| Formula | System | Theory | Remark | ¹⁷O quadrupolar coupling constant C_Q [MHz] | η$_Q$ |
|---|---|---|---|---|---|
| amorphous InGaZnO$_4$ cooled from the melt at 3 K/ps | O atom (bonded to 2 In and 2 Zn; 2.88 Å from the defect) at interstitial H (charge -1; as H on metal; nearest metals In at 1.9 Å, Zn at 1.9 Å, Zn at 2.5 Å, In at 3.2 Å and In at 3.3 Å) | r²SCAN | such values missed their lab check; a learned potential made the glass; usually not the lowest form at this charge; includes a lasting rearrangement of the glass | 3.50 | 0.47 |